According to ωB97X-D3(BJ), the product complex of the gas-phase abstraction Pt(MeCp)(CH3)3 + O → Pt(MeCp)(CH2)(CH3)2 + OH (triplet) has a C-H distance (bond that the reaction breaks) of 2.05 Å, a C-H Mayer bond order (bond that the reaction breaks) of 0.14, a O-H distance (bond that the reaction forms) of 0.99 Å and a O-H Mayer bond order (bond that the reaction forms) of 0.90.
At the ωB97X-D3(BJ) level, the transition state of the gas-phase reaction Mo(cyclo[CH2CHCHCHCHCHCH])(CO)2 + Si(OH)(NH2)3 → MoH(cyclo[CH2CHCHCHCHCHCH])(OSi(NH2)3)(CO)2 (singlet path; second reactant: a molecular model of a silanol on nitride; surface modeled: silicon nitride) shows a C-H distance (additional bond between the two reactants) of 1.76 Å and a C-H Mayer bond order (additional bond between the two reactants) of 0.15.
According to ωB97X-D3(BJ), the transition state of the gas-phase abstraction Al(N(CH3)2)3 + CH3 → Al(CH3NCH2)(N(CH3)2)2 + CH4 (doublet path) has a C-H distance (breaking bond) of 1.27 Å, a C-H Mayer bond order (breaking bond) of 0.61, a C-H distance (forming bond) of 1.47 Å and a C-H Mayer bond order (forming bond) of 0.43.
According to ωB97X-D3(BJ), an intermediate of the gas-phase oxidative addition MoHCp(CO)2 + CH4 → MoH2(CH3)Cp(CO)2 (singlet, with both the old and the new bonds, off the path) has a C-H distance (bond that the reaction breaks) of 1.12 Å, a C-H Mayer bond order (bond that the reaction breaks) of 0.85, a Mo-C distance (bond that the reaction forms) of 2.68 Å, a Mo-C Mayer bond order (bond that the reaction forms) of 0.23, a Mo-H distance (bond that the reaction forms) of 2.10 Å and a Mo-H Mayer bond order (bond that the reaction forms) of 0.11.
At the ωB97X-D3(BJ) level, the reactant complex of the gas-phase abstraction Cu(Me-amd) + O → Cu(CH3NC(CH3)NCH2) + OH (triplet; Me-amd: N,N'-dimethylacetamidinate) shows a C-H distance (bond that the reaction breaks) of 1.10 Å, a C-H Mayer bond order (bond that the reaction breaks) of 0.97, a O-H distance (bond that the reaction forms) of 4.34 Å and a O-H Mayer bond order (bond that the reaction forms) of 0.00.